DFT results

Formula; Case; Functional; Remark; Gibbs free energy barrier at 80 °C (largest rise from the reactants or any preceding minimum) [kJ mol⁻¹]; log10 of the reaction rate per bond in 1/s from the Eyring equation at 80 °C with the preassociated etchant complex at 1 M
Si-Si oxidation in SiHF2-SiH3 (Si cluster model) by aqueous H2O2 + HCl; 3 more explicit waters, c(etchant) = 1 mol/L, etchant preassembled, oxidation in multiple steps; ωB97M-V/SMD//B3LYP-D4; "this method missed its lab check; the change with temperature is unreliable"; 87.2; 0.0